Simulation summary

| formula | system | method | remark | result |
|---|---|---|---|---|
| interstitial F in amorphous InGaZnO4 of low density (5.53 g/cm³) | at a site where it rests at charge -1 as a fluoride ion, with F bonded to Zn at 1.97 Å, In at 2.29 Å, Zn at 2.38 Å, Fermi level at the conduction band minimum, against ½F2 | r2SCAN | a learned potential made the glass; not checked against measurements; one site in one model | formation energy (charge -1) -3.15 eV |
| a free-standing (-111) film of 5 cation layers cut from monoclinic (P21/c) ZrO2 | with 1 × (3 O replaced by 2 N) on each face per 44 Å² cell | r2SCAN+rVV10 | not checked against measurements | spacing between cation layers 1 and 2 (counted from the surface, mean of both faces) 3.094 Å; spacing between cation layers 2 and 3 (counted from the surface, mean of both faces) 3.180 Å |